Simulation summary

## cubic ScRhFeCd (F-43m, cubic)
PBEsol results
softest optical mode frequency at q = 0 (negative if unstable): 136.2 1/cm

## rhombohedral Mg2NiAg3 (R-3m, rhombohedral), lattice fixed to that of Mg2NiCu3
PET-OMat-S (machine-learned potential) results
softest optical mode frequency at q = 0 (negative if unstable): -93.89 1/cm

## tetragonal CoNiSn4 (P4/mmm, tetragonal)
HSE06 results
softest optical mode frequency at q = 0 (negative if unstable): 79.73 1/cm

## trigonal KRhS2 (P-3m1, trigonal)
AM05 results
softest optical mode frequency at q = 0 (negative if unstable): 99.63 1/cm